According to ωB97M-V//ωB97X-D3(BJ), the gas-phase dissociative electron attachment e⁻ + LaCl2(NiPr2) → LaCl2⁻ + NiPr2 (remark: not checked against measurements) has a thermochemical threshold energy at 0 K of 2.60 eV.
According to r²SCAN, an O vacancy with added 2 F near the interface of amorphous La2O3 on amorphous SiO2 (0.5 Å into the amorphous La2O3 from interface 1) (remark: one site in one model; not checked against measurements) has a binding energy (positive if bound) relative to 2 free F atoms (charge 0 before and after) of 12.24 eV, a binding energy (positive if bound) relative to 2 free F atoms (Fermi level at mid-gap of amorphous La2O3) of 12.24 eV and a binding energy (positive if bound) relative to 2 free F atoms (Fermi level at the CBM of amorphous La2O3) of 13.88 eV.
According to ωB97M-V/SMD//B3LYP-D4, the second transition state in the aqueous oxidation of the Ge-Ge bond of Ge(GeH3)2(OH)-GeH3 (a cluster model of germanium) by H2O2 with NH3 (3 further explicit waters, etchant at 1 mol/L, its parts already together, multistep oxidation; at this point: Ge-O forms, Ge-Ge breaks, O-O breaks and H transfer) has a Ge-Ge Wiberg bond order (bond to the leaving group) of 0.65, an intrinsic atomic orbital charge on the central Ge of 0.66 e and an intrinsic atomic orbital charge on the leaving Ge of 0.15 e.
At the HSE06 on r²SCAN geometries level, a Ga atom (bonded to 4 O; 2.94 Å from the defect) at interstitial H (charge +1; as a hydroxyl; nearest metals Zn at 2.3 Å, Zn at 2.5 Å, Ga at 2.6 Å, Zn at 2.8 Å and Ga at 2.9 Å) in amorphous Ga-Zn oxide (Ga:Zn = 1:2) (remark: such values missed their lab check; a learned potential made the glass; includes a lasting rearrangement of the glass; the sign means little, as η is near 1) shows a quadrupole coupling C_Q of ⁷¹Ga of -9.6 MHz.
At the HSE level, Fe incorporated on the Mg sublattice in periclase (MgO) (charge -1, spin 3/2, about D2h symmetry, nucleus: Fe with 6 O at 2.22 to 2.23 Å, part of the defect and with the most spin) shows a net spin on the atom (in its Voronoi cell) of 2.855 electrons, a net s spin on the atom (in its PAW sphere) of 0.009 electrons, a net p spin on the atom (in its PAW sphere) of 0.009 electrons and a net d spin on the atom (in its PAW sphere) of 2.809 electrons.
At the one-shot HSE06 on r²SCAN+rVV10 orbitals and geometries level, a free-standing (010) slab of polar orthorhombic (Pca21) Hf0.5Zr0.5O2 with 2 cation layers (polarization along the c axis, alternating Hf/Zr layers, coverage of 2 H2O per 27 Å² on each surface) (remark: the same calculation in r2SCAN+rVV10 missed its lab check) shows a surface energy (mean of both faces, relative to the crystal and free H2O at 0 K) of -0.05 J/m2.
At the r²SCAN on r²SCAN+rVV10 geometries level, a C atom (bonded to 2 C and N) of intact adsorbed aniline on (100)-oriented Si0.5Ge0.5 with a bare surface (tilted dimers, p(2×2) superstructure) (surface coverage 0.82 nm⁻²) (remark: one random arrangement of the alloy; less sure, as electrons probably drifted into a level that the hole pulls down) shows a Bader charge of C (with the core hole, counting its charge) of -0.90 e and an adsorbate's gain of Bader electrons with the core hole (which overstates the charge transfer) of 0.21.
At the DD-PBE0 on HSE06 geometries level, Ti incorporated on the Hf sublattice next to a native O interstitial in monoclinic HfO2 [P21/c] (charge -1, spin 1/2, about C1 symmetry, nucleus: O with 3 Hf at 2.05 to 2.10 Å, 4.43 Å from the atom with the most spin) (remark: this charge is never the stable one; the sign means little, as η is near 1) shows a quadrupole coupling eQVzz/h of ¹⁷O of -0.84 MHz.